Calculated properties

- Zr4TiMg5 in P4/mmm, +2% biaxial strain in the (001) plane: HSE12 average DOS within approximately ±0.2 eV of the Fermi level 0.313 states/eV per atom